Within r2SCAN, hexagonal Nd3CuGeS7 (P6_3) (at a temperature of 300 K) is found to have a κL of 2.4 W/(m·K), an isotope-pure lattice thermal conductivity (LTC) of 2.5 W/(m·K), a lattice thermal conductivity including grain-boundary scattering (100 nm grains) of 1.6 W/(m·K), a phonon thermal diffusivity of 1.4 mm²/s, an isochoric heat capacity per unit volume of 1.72 MJ/(m³ K) and a Cv-weighted anharmonic phonon linewidth as % of frequency of 1.7.

Within r2SCAN, Ba7Nb(BO3)6 (R-3) (at 300 K) is found to have a κL of 1.0 W/(m·K), an isotope-pure lattice thermal conductivity (LTC) of 1.0 W/(m·K), a lattice thermal conductivity including grain-boundary scattering (100 nm grains) of 0.94 W/(m·K), a phonon thermal diffusivity of 0.54 mm²/s, an isochoric heat capacity per unit volume of 1.95 MJ/(m³ K) and a Cv-weighted anharmonic phonon linewidth as % of frequency of 4.0.